SnWO$_{5}$ (No. 107)
functional: GGA-PBE
volume per atom: 19 A^3/atom